Task: estimate the r2SCAN result for Y3Co2 [Pnnm].
Answer: average Bader volume of Y 20.8 Å³ and average Bader volume of Co 26.8 Å³